Task: estimate the GGA-PBEsol result for Sr3SiO5 (P4/ncc).
Answer: rigidity modulus 49 GPa and Young's modulus of elasticity 115 GPa

Q: What does r²SCAN give for YMg4Te6 (P-3m1)?
A: The E_f is -1.06 eV atom⁻¹.